When the reaction HCOO* → CO2* + H* on Mo(110) is calculated with harmonic transition-state theory on optB88-vdW//rev-vdW-DF2 (remark: the same calculation in rev-vdW-DF2 missed its lab check on barriers), the lg(k_fwd/s⁻¹) at 200 °C is 7.5, the lg(k_fwd/s⁻¹) at 300 °C is 8.5, the lg(k_fwd/s⁻¹) at 400 °C is 9.3 and the log10 of the reverse rate constant in s⁻¹ at 300 °C, per site at unit coverages is 6.6.
When the homogeneous gas reaction in which Al(CH3)2Cl and BH3 swap ligands to yield AlH(CH3)Cl and BH2CH3 is calculated with collision-limit rate theory on PBE0-D3(BJ)//ωB97X-D3(BJ) (remark: not checked against measurements; no saddle was found, and the real rate may be far lower; the pair may be trapped as a complex), the log10 rate constant (upper bound, cm3 molecule-1 s-1, 100 °C, high-P limit) is -9.2, the log10 rate constant (upper bound, cm3 molecule-1 s-1, 200 °C, high-P limit) is -9.1, the log10 rate constant (upper bound, cm3 molecule-1 s-1, 300 °C, high-P limit) is -9.1 and the log10 rate constant (upper bound, cm3 molecule-1 s-1, 400 °C, high-P limit) is -9.1.
When R3m InGaZnO4 with 25% of the Ga atoms replaced by Zr (3.1×10²¹ cm⁻³) (non-SOC calculation, crystal with distinct Ga and Zn layers, ordered array of charge-neutral dopants, undoped lattice constants from r2SCAN) is calculated with LAK on r²SCAN geometries (remark: the same calculation in HSE06 missed its lab check), the m*e,opt is 0.633 m0 and the unscreened plasma frequency is 2.58 eV.
We ran PBEsol + Boltzmann transport with a constant relaxation time on Ga2Ni6Y3 in Im-3m (relaxed using the r2SCAN functional) (remark: the same calculation in r2SCAN missed its lab check on Hall coefficients for a constant mean free path) and found that its ordinary RH (295 K, B → 0) is -5.80 ×10⁻¹⁰ m³/C.
We ran harmonic transition-state theory on rev-vdW-DF2 on the bond scission of adsorbed Si3H8 that gives SiH3SiH2* and SiH3* on Si-terminated WSi2(112) with the tetragonal crystal structure (remark: this method missed its lab check on barriers) and found that its lg(k_fwd/s⁻¹) at 200 °C is 6.9, its lg(k_fwd/s⁻¹) at 300 °C is 7.8, its lg(k_fwd/s⁻¹) at 400 °C is 8.4, its log10 of the reverse rate constant in s⁻¹ at 300 °C, per site at unit coverages is -4.4 and its log10 of the reactive sticking coefficient at 300 °C is -4.2.
When Pt8Ti in I4/mmm is calculated with PBEsol (remark: not checked against measurements), the total Fermi surface area, summed over both spins is 41.6 Å⁻², the ⟨vF⟩ is 5.28 ×10⁵ m/s and the density of states at the Fermi level is 0.981 states/(eV atom).
When Zn_5 on clean α-Al2O3(0001) (best structure from the search, no reaction with the substrate) is calculated with rev-vdW-DF2 (remark: the same calculation in r2SCAN+rVV10 missed its lab check), the Eb/n relative to isolated adatoms (positive = attractive) is 0.25 eV, the E_(N−1) + E1 − EN (adsorbed clusters and isolated adatom) is 0.52 eV, the formation energy per atom relative to the bulk metal is 0.54 eV, the Eb/n relative to isolated gas-phase atoms (positive = bound) is 0.56 eV and the E_3 + E_2 − EN (adsorbed clusters, N the total number of atoms) is 0.87 eV.
When a Zn atom (bonded to 4 O; to 3 O without the defect; 3.29 Å from the defect) at an O vacancy (charge +2; the missing O was bonded to 1 In and 2 Ga; nearest metals In at 2.5 Å, Ga at 2.6 Å, Ga at 2.8 Å, Zn at 3.3 Å and Zn at 3.3 Å) in a-InGaZnO4 at a low density of 4.75 g/cm³ is calculated with LAK on r²SCAN geometries (remark: such values missed their lab check; a learned potential made the glass), the ⁶⁷Zn quadrupolar coupling constant C_Q is 43.9 MHz.
When a nearest-neighbor Vac_N–Ti_Si pair in beta-trisilicon tetranitride in P6_3/m (charge -2, spin 1/2, on the N site with 3 Si at a mean 1.74 Å, about Cs symmetry, nucleus: Si with 3 N at 1.78 to 1.81 Å, 2.57 Å from the atom with the most spin, mean of 2 alike) is calculated with DD-PBE0 on HSE06 geometries (remark: the isotropic part lacks core polarization), the A_iso(²⁹Si) is 75.2 MHz and the axial component b of the ²⁹Si hyperfine tensor (A∥ = a + 2b) is -2.10 MHz.
We ran r²SCAN on HSE06 geometries on interstitial O next to interstitial O in bixbyite In2O3 in Ia-3 (charge +1, spin 1/2, about C1 symmetry, nucleus: In with 6 O at 2.09 to 2.23 Å, 2.2 Å from the atom with the most spin) (remark: the isotropic part lacks core polarization) and found that its ¹¹⁵In isotropic hyperfine constant is -38.3 MHz and its axial hyperfine parameter b for indium-115 (with A∥ = a + 2b) is -1.34 MHz.
When the reaction CH3CHC(O)CHCHCHCH* + O* → CH3CHC(O)CHCHCHC* + OH* on Rh(111) is calculated with optB88-vdW//rev-vdW-DF2 (remark: not checked against measurements), the ΔE of reaction with adsorbates at infinite separation is 0.20 eV.
We ran harmonic transition-state theory on r²SCAN+rVV10//rev-vdW-DF2 on SiClI2* → SiI2* + Cl* on Si-terminated TiSi(210) (b < c < a) (remark: the same calculation in rev-vdW-DF2 missed its lab check on barriers; only an estimate, as no saddle converged) and found that its lg(k_fwd/s⁻¹) at 200 °C is 10.8, its lg(k_fwd/s⁻¹) at 300 °C is 11.2 and its lg(k_fwd/s⁻¹) at 400 °C is 11.5.
We ran detailed balance with unit sticking on r²SCAN+rVV10//rev-vdW-DF2 on HCHO adsorbed on the Ru (10-15) facet (remark: the same calculation in rev-vdW-DF2 missed its lab check on binding energies) and found that its log10 of the rate constant for desorption in s⁻¹ at 200 °C is -4.6, its log10 of the rate constant for desorption in s⁻¹ at 300 °C is -0.9 and its log10 of the rate constant for desorption in s⁻¹ at 400 °C is 1.6.
We ran r²SCAN-D4/SMD//B3LYP-D4 on the aqueous cleavage of the B-N bond of B(OH)2-NHBH2 (a cluster model of boron nitride) by HF with H3O⁺ (3 further explicit waters, etchant at 1 mol/L, its parts already together, associative path) (remark: this method missed its lab check) and found that its free energy of the fourth transition state (B–N bond breaking with hydrogen transfer) with respect to the isolated reactants at 25 °C is 34.3 kJ/mol and its Gibbs free energy change from the separated reactants to the product complex at 25 °C is -6.0 kJ/mol.
When single Nb atom on freestanding 1H-NbS2 monolayer with an S divacancy formed by removing the top and bottom S atoms of one column (relaxed adsorption geometry) is calculated with rev-vdW-DF2 (remark: the same calculation in r2SCAN+rVV10 missed its lab check), the distance of the atom from the monolayer mid-plane is 1.67 Å.
When single Cs atom on freestanding 1H-WS2 monolayer with one S vacancy in the top S layer is calculated with r²SCAN+rVV10 (remark: this method missed its lab check), the depth of the deepest binding site below the free-atom energy (positive if bound) is 2.92 eV, the transition-state energy for penetration relative to the free atom is 10.55 eV, the energy at the most stable site relative to bulk Cs is -2.14 eV, the relative energy of the pass-through transition state (zero: Cs atom in its bulk) is 11.33 eV, the lowest-energy-site energy with respect to an adatom on the pristine monolayer is -1.23 eV and the energy difference between the penetration transition state and an adatom on the pristine sheet, positive if the transition state is higher is 12.25 eV.
We ran r2SCAN on Y on Hf's site in HfSiO4 in I41/amd (in its lowest form at each charge) (remark: not checked against measurements) and found that its relaxation volume in charge state -1 with the Fermi level at the valence band maximum is 9.2 Å3, its V_rel (q = -1, EF = CBM) is 5.2 Å3, its ∂E^f/∂ε_biax, (001) plane, tensile ε > 0, q = -1, EF = VBM is -181 meV/% and its dE_f/dε (uniaxial stress ∥ [100], tensile ε > 0, q = -1, EF = E_VBM) is -86 meV/%.
When COH* → OH* + C* on Cu(111) is calculated with harmonic transition-state theory on optB88-vdW//rev-vdW-DF2 (remark: the same calculation in rev-vdW-DF2 missed its lab check on barriers), the lg(k_fwd/s⁻¹) at 200 °C is -8.9, the lg(k_fwd/s⁻¹) at 300 °C is -5.0 and the lg(k_fwd/s⁻¹) at 400 °C is -2.3.
We ran r2SCAN on CoSi2 (cobalt disilicide) in Fm-3m (fluorite structure, [111] tension superimposed on a constant hydrostatic tension of 2 GPa, other stress components relaxed, stress and strain relative to the hydrostatic state) (remark: the structure may change to another form before the highest stress) and found that its enthalpy change ΔH at a tensile strain of 9.4% is 61.4 meV atom⁻¹, its enthalpy change ΔH at a tensile strain of 10% is 67.1 meV atom⁻¹, its enthalpy change ΔH at a tensile strain of 12.5% is 93.2 meV atom⁻¹, its enthalpy change ΔH at a tensile strain of 15% is 127.6 meV atom⁻¹, its enthalpy change ΔH at a tensile strain of 17.5% is 169.4 meV atom⁻¹ and its enthalpy change ΔH at a tensile strain of 20% is 217.5 meV atom⁻¹.
When a Si dangling bond (backed by three Si, a centre of the Pb family) near the interface of SiO2/Si0.75Ge0.25(110) strained to Si (0.8 Å into the Si0.75Ge0.25 from interface 2, Fermi level at the VBM of Si0.75Ge0.25, against H2 molecules) is calculated with HSE06 (remark: one site in one model; not checked against measurements), the defect formation energy at charge +1, measured from the H-passivated configuration of the site is 1.13 eV, the defect formation energy at charge 0, measured from the H-passivated configuration of the site is 1.08 eV and the defect formation energy at charge -1, measured from the H-passivated configuration of the site is 1.94 eV.
When substitutional N at the O site in a-InGaZnO with In:Ga:Zn = 2:2:1 (on O site, pre-defect bond distances 1.91 Å to Zn and 2.14/2.18/2.25 Å to In) is calculated with HSE06 (remark: a learned potential made the glass; not checked against measurements, and a related check on crystals missed; a single hole may be bound too weakly; one site in one model), the donor ionization energy (1+/0) is 0.86 eV, the acceptor level (0/1-) below Ec is 0.58 eV, the donor level (1+/0) above Ev is 1.73 eV and the acceptor ionization energy (0/1-) is 2.00 eV.
When the gas-phase reaction Si(NMe2)3(NEtMe) → Si(NHMe)(NMe2)3 + C2H4 is calculated with CCSD(T)//PBE0-D3(BJ) (remark: not checked against measurements), the ΔH^‡(298 K), single step is 282.1 kJ/mol.
We ran r²SCAN + spin-orbit coupling on Ru2B3 in P63/mmc (remark: not checked against measurements) and found that its total Fermi surface area, summed over both spins is 20.7 Å⁻², its ⟨vF⟩ is 7.21 ×10⁵ m/s and its density of states at the Fermi level is 0.187 states/(eV atom).
When the (5,2) stacking fault on (0001) in SiC (carborundum) in P6_3mc (polytype 4H, Zhdanov numbers along the outward normal of the Si face, one fault per 48 Å) is calculated with r2SCAN (remark: not checked against measurements), the calculated BGN is 0.565 eV, the valence band maximum relative to that of the perfect crystal is 0.025 eV and the conduction band offset relative to the perfect crystal (positive upward) is -0.540 eV.